Within DFT-r2SCAN, a Li_i-Be_Ga pair in monoclinic Ga2O3 (defect charge 0, Ga site with CN = 4, host d(Ga–O) = 1.84–1.87 Å) (remark: such values missed their lab check) is found to have an initial-state O 1s BE shift vs. pristine bulk (one atom, 4.6 Å from defect center) of -0.20 eV.

Within DFT-r2SCAN, a Zn atom (bonded to 4 O; 3.55 Å from the defect) at interstitial H (charge -1; as H on metal; nearest metals Zn at 1.6 Å, Ga at 1.9 Å, Ga at 2.9 Å, Ga at 2.9 Å and Ga at 3.0 Å) in amorphous Ga-Zn oxide (Ga:Zn = 2:1) (remark: such values missed their lab check; a learned potential made the glass; usually not the lowest form at this charge) is found to have a ⁶⁷Zn quadrupole coupling constant (C_Q) of -11.2 MHz and an electric field gradient asymmetry parameter of 0.62.

A Hf atom (bonded to 4 O at 2.00 to 2.17 Å, 1 H at 2.24 Å and 1 Ti at 2.96 Å; bonded to the added H; 2.8 Å into the orthorhombic Hf0.5Zr0.5O2 from the electrode's outer plane that the polarization points away from) at interstitial H (1.8 Å into the orthorhombic Hf0.5Zr0.5O2 from the electrode's outer plane that the polarization points away from) in a stack of orthorhombic Hf0.5Zr0.5O2 slab between the (111) surfaces of two TiN electrodes was studied in PBEsol ΔSCF on r2SCAN geometries (remark: atoms' shifts narrowly missed their lab check; one small model of the interface; the stack's own moments are left out; a final state screened by an electron from the metal, up to 1 eV under the poorly screened one; the oxide's binding energies are probably too high), where its ΔE_B(Hf 4f) relative to HfF4 vapor (solid referred to the Fermi level, vapor to the vacuum level) equals -8.80 eV.

A Ti_Hf-Sr_Hf pair in monoclinic HfO2 (q = -2) was studied in DFT-r2SCAN, where its q_Bader(O) averaged over 2 atoms 3.2 Å from the defect center equals -1.29 e, its Bader charge of one O atom 3.3 Å from the defect center equals -1.31 e, its Bader charge of one O atom 3.5 Å from the defect center equals -1.34 e, its q_Bader(O) averaged over 2 atoms 4.0 Å from the defect center equals -1.35 e, its Bader charge of one Hf atom 4.3 Å from the defect center equals 2.62 e and its Bader charge of one O atom 4.3 Å from the defect center equals -1.35 e.

Within DD-r2SCAN, N_O in ZrHfO4 (No. 7) (on the O sublattice with 2 Hf and 1 Zr neighbours, average bond length 2.11 Å, total magnetization 0 μB for q = +1 and 1 μB for q = 0) (remark: a lower electronic state was found; one charge is never the lowest (negative U); one vibration describes it poorly; from an extrapolated curve; such barriers missed their lab check, and real ones can be far lower) is found to have a classical electron trapping barrier from configuration-coordinate potential energy curves, defect charge +1 before capture of 0.01 eV.

MoCp2Cl2 adsorbed on Mo(110) precovered with 9.1 NH per nm² (1.75 nm² cell) was studied in RPBE//rev-vdW-DF2 (remark: the same calculation in rev-vdW-DF2 missed its lab check on clean surfaces; the layer rearranges into a higher form than its reference, and a lower one may exist; an adsorbed state may be short-lived; it may split as it lands; the layer has a lower arrangement that the search missed; it binds differently on the clean surface), where its ΔΔE_ads vs. clean surface (positive = weaker binding) equals 1.27 eV.

CO2 adsorbed on Al-terminated D023-ZrAl3(110) was studied in RPBE//rev-vdW-DF2 (remark: the same calculation in rev-vdW-DF2 missed its lab check), where its adsorption energy E_ads (negative = bound) equals -0.24 eV and its formation energy relative to H2O(g), CH4(g) and H2(g) equals 1.78 eV.

the product complex of the gas-phase ligand exchange RhCl(PF3)2 + Al(C2H5)3 → Rh(C2H5)(PF3)2 + Al(C2H5)2Cl (singlet) was studied in ωB97M-V//ωB97X-D3(BJ) (remark: not checked against measurements), where its relative enthalpy at 298 K (vs. separated reactants) equals -198.0 kJ/mol.

As on Zn's site in ZnInGaO4 (R3m) (ordered model, charge +3, no free-carrier scattering, 1e20 defects/cm³) was studied in r2SCAN + T-matrix and Boltzmann transport (remark: this method missed its lab check on dopants that give free carriers; the defect's scattering is probably a little low; the real, disordered material conducts heat much less well), where its ⟨τ_ph-def⁻¹⟩ at 0.5 THz equals 0.11 ns⁻¹ and its ⟨τ_ph-def⁻¹⟩ at 1 THz equals 2.7 ns⁻¹.

A C atom (in C4H11GaN2; bonded to 2 H and N) of the adsorbed product of the step O-Ga(NMe2)2* + H → O-Ga(NMe2)(NMeCH2)* + H2 (earlier: Ga(NMe2)3 monomer binds at O-H and loses NMe2 as HNMe2) on α-cristobalite SiO2(101) with 4.9 single silanols per nm² (coverage 0.61 per nm²) was studied in HSE06 ΔSCF on r2SCAN+rVV10 geometries (remark: not checked against measurements; the product may have lower forms), where its core-level C 1s binding-energy shift (relative to C bonded to 3 H and N in gaseous Ga(NMe2)3) equals -0.80 eV.

One NO molecule in low-k organosilicate glass (SiCOH) with a 1:1 CH3:Si ratio (Si22C22O33H66 supercell) was studied in r2SCAN+rVV10 (remark: not checked against measurements; the glass is a bond-switching model; the search can miss sites where the gas takes an electron or reacts), where its binding energy at the deepest site in the host (free gas as zero, negative if bound, median across 5 cells) equals -0.28 eV and its zero-point-corrected solution energy at the lowest-energy site (gas-phase reference, negative when bound, median over 5 cells) equals -0.26 eV.

SiH3Cl* → SiH2Cl* + H* on Si-terminated NiSi2(111) with 15.6 Si/nm² preadsorbed (periodic surface cell of 1.15 square nanometres) was studied in optB88-vdW//rev-vdW-DF2 (remark: the same calculation in rev-vdW-DF2 missed its lab check on clean surfaces' barriers), where its activation energy (E_a) relative to the adsorbed reactant state equals 0.81 eV, its transition-state energy referenced to the vapor-phase reactant equals 0.48 eV and its transition-state destabilisation relative to the clean surface, both energies referenced to the gas (positive = less stable) equals 0.28 eV.